Computed values

r²SCAN gives a (1 1 0) slab of KSb<sub>4</sub>F<sub>13</sub> in I-4 (top layer half a plane of K, then F) a calculated band gap energy at the crystal face of 5.18 eV.

HSE06 gives the (110) surface of CrTiTaO6 in P42nm (ending in 3 O over Cr2Ti2Ta2O6, from the bulk band edges) an E<sub>vac</sub> − E<sub>VBM</sub> of 8.2 eV.

r²SCAN gives the P<sub>Si</sub>-Vac<sub>Si</sub> associate in beta-trisilicon tetranitride (remark: P_Si–v_Si(-5) may not be converged; P_Si–v_Si can rearrange into a lower defect) a metastable charge-state transition level (4-/5-) referenced to the VBM of 4.45 eV.

HSE06 predicts that Ge vacancy in Hg2GeO4 in Fddd (remark: further charges may be stable) has a charge-state transition level (0/2-) referenced to the VBM of 2.25 eV and a charge-state transition level (0/2-) under the CBM of 0.04 eV.

r²SCAN gives a (1 1 0) slab of Ag<sub>2</sub>PdP<sub>2</sub>O<sub>7</sub> in C2/c (top layer O (out of 3 O), then O, AgP, O, 2 O (out of 3 O) and P) an outward shift δz of outer O atoms with respect to mid-slab of -0.24 Å.

r2SCAN+U gives the (100) surface of Rb2KFeF6 in Fm-3m (ending in F over 2 Rb, from the bulk band edges) an E<sub>vac</sub> − E<sub>VBM</sub> of 6.7 eV.

HSE06 gives a (1 0 0) slab of tetragonal tungstia in P4/ncc (top layer half a plane of WO, then O, from the bulk band edges) an E<sub>vac</sub> − E<sub>VBM</sub> of 9.5 eV.

HSE06 predicts that a (01-12) slab of calcite-type gallium orthoborate (top layer half a plane of BO, then O, from the bulk band edges) has an EA of 3.6 eV.

r²SCAN predicts that a (3 1 1) slab of B1 zinc monoxide (top layer half a plane of O, then Zn, from the bulk band edges) has an E<sub>vac</sub> − E<sub>VBM</sub> of 6.0 eV. In the lab, ZnO (P63mc) shows an ionisation energy of 7.4 eV.

r2SCAN with HSE06 band edges gives P<sub>Si</sub> in orthorhombic Cu<sub>8</sub>SiSe<sub>6</sub> (at the chemical potential limit most favorable to the defect) (remark: By its imaginary polar vibration the perfect crystal would distort at 0 K, and these numbers are for the undistorted form) an E<sub>form</sub> at the VBM (q = +1) of 0.29 eV, an E<sub>form</sub> at the VBM (q = 0) of 1.57 eV and an E<sub>form</sub> at the VBM (q = -1) of 2.22 eV.

r2SCAN with HSE06 band edges predicts that In<sub>Cd</sub> in ordered Mg<sub>0.5</sub>Hg<sub>0.25</sub>Cd<sub>0.25</sub>S in I-42m (at the chemical potential limit most favorable to the defect) has an E<sub>form</sub> (E<sub>F</sub> at midgap) of -0.26 eV.

HSE06 gives a (01-12) slab of HoAl<sub>3</sub>(BO<sub>3</sub>)<sub>4</sub> (holmium aluminium borate) in R32 (top layer O, then AlBO (out of HoAlB<sub>2</sub>O<sub>2</sub>), O and O, from the bulk band edges) (remark: 4f levels left out) an EA of 1.1 eV.